{"compound": "low-density non-crystalline InGaZnO4 (mass density 5.24 g/cm³)", "system": "O atom (neighbours Zn at 1.89 Å (which has 4 O), Zn at 1.99 Å (4 O), In at 2.08 Å (5 O)), sample 6, generated by quenching, no defect introduced, smeared by 1 eV, energy axis anchored to the peak position measured for ZnO", "method": "LAK with a full core hole on r²SCAN geometries", "remark": "not checked against measurements; a learned potential made the glass", "peak cross-section of the O K-edge absorption (1st of 2 peaks) [Mb]": 0.97, "peak cross-section of the O K-edge absorption (2nd of 2 peaks) [Mb]": 0.55}
{"compound": "a-Ga-Zn-O (cation ratio Ga:Zn = 2:1)", "system": "O atom (neighbours Ga at 1.85 Å (which has 5 O), Zn at 1.88 Å (4 O), Zn at 1.95 Å (4 O)), sample 7, generated by quenching, no defect introduced, smeared by 1 eV, energy axis anchored to the peak position measured for ZnO", "method": "r²SCAN with a full core hole", "remark": "not checked against measurements; a learned potential made the glass", "peak cross-section of the O K-edge absorption (1st of 4 peaks) [Mb]": 1.14, "peak cross-section of the O K-edge absorption (2nd of 4 peaks) [Mb]": 0.92, "peak cross-section of the O K-edge absorption (3rd of 4 peaks) [Mb]": 0.54, "peak cross-section of the O K-edge absorption (4th of 4 peaks) [Mb]": 0.41}